* monoclinic GdNa2KI6 (space group C2): r2SCAN+rVV10 shifted to the HSE06 gap refractive index along c* at a wavelength of 589 nm 1.82, RI at 589 nm (along a) 1.84, nb(589 nm) 1.84
* rhombohedral Zr3PbCs2O8 (space group R3m): r2SCAN shifted to the HSE06 gap ordinary refractive index at 589 nm 2.03, index of refraction for c-polarized light (589 nm) 1.90
* CdI2-type TiCl2: r2SCAN+U+rVV10 shifted to the HSE06 gap ordinary refractive index at 589 nm 2.03, index of refraction for c-polarized light (589 nm) 1.84
* trigonal MoTaKO6 (space group P3): r2SCAN shifted to the HSE06 gap ordinary refractive index at 589 nm 2.12, index of refraction for c-polarized light (589 nm) 1.86
* C6H6BrClKNO3S (space group P21/c): r2SCAN+rVV10 shifted to the HSE06 gap refractive index approximately perpendicular to (001) at a wavelength of 589 nm 1.75, nb(589 nm) 1.77, refractive index at 589 nm in a direction 3° from the a axis 1.89
* KNaReCl6 (space group P-31c): r2SCAN+rVV10 shifted to the HSE06 gap ordinary refractive index at 589 nm 1.81, index of refraction for c-polarized light (589 nm) 1.80
* Na2Mg2WO6 (space group C2/m): r2SCAN shifted to the HSE06 gap refractive index approximately perpendicular to (001) at a wavelength of 589 nm 1.85, refractive index at 589 nm in a direction 3° from the a axis 1.94, nb(589 nm) 1.96
* CuClF10 (space group P21/c): r2SCAN+rVV10 shifted to the HSE06 gap refractive index (589 nm, 39° from c) 2.65, refractive index at 589 nm in a direction 31° from the a axis 2.39, nb(589 nm) 2.64
* triclinic PtP2O7 (space group P-1): r2SCAN shifted to the HSE06 gap refractive index at 589 nm in a direction 48° from the b axis 1.86, refractive index (589 nm, 18° from c) 1.96, refractive index at 589 nm in a direction 31° from the a axis 2.00
* orthorhombic TaCs3Te2S2 (space group Fmm2): r2SCAN+rVV10 shifted to the HSE06 gap RI at 589 nm (along a) 2.16, nb(589 nm) 2.38, index of refraction for c-polarized light (589 nm) 2.23
* RaBPO5 (space group P3221): r2SCAN shifted to the HSE06 gap ordinary refractive index at 589 nm 1.66, index of refraction for c-polarized light (589 nm) 1.68
* monoclinic IrRuLi4O6 (space group C2): r2SCAN shifted to the HSE06 gap nb(589 nm) 0.37, RI at 589 nm (along a) 0.36, refractive index along c* at a wavelength of 589 nm 2.01
* ScNbCo2Sb2 (space group Pmn21): r2SCAN shifted to the HSE06 gap RI at 589 nm (along a) 5.63, nb(589 nm) 5.73, index of refraction for c-polarized light (589 nm) 5.67
* triclinic C16H18OS (space group P-1): r2SCAN+rVV10 shifted to the HSE06 gap refractive index at 589 nm in a direction 45° from the a axis 1.71, refractive index (589 nm, 33° from c) 1.80, refractive index at 589 nm in a direction 17° from the b axis 1.87
* CdCr2Se3S (space group Imm2): r2SCAN shifted to the HSE06 gap RI at 589 nm (along a) 3.62, nb(589 nm) 3.65, index of refraction for c-polarized light (589 nm) 3.68
* tetragonal Cr2Ba2RbF11 (space group I4/mmm): r2SCAN+U shifted to the HSE06 gap ordinary refractive index at 589 nm 1.50, index of refraction for c-polarized light (589 nm) 1.49